DFT results

Compound & Case & Functional & Remark & Bond dissociation energy at 0 K [eV] \\
\hline
gas-phase dissociation Ru(Me-amd)2(CO)2 → Ru(Me-amd)2(CO) + CO & Me-amd: N,N'-dimethylacetamidinato & r²SCAN-D4//ωB97X-D3(BJ) & not checked against measurements & 2.06 \\
AlH$_2$(NH$_3$) → AlH$_2$ + NH$_3$ (gas phase) & - & B2GP-PLYP-D3(BJ)//ωB97X-D3(BJ) & not checked against measurements & 0.95 \\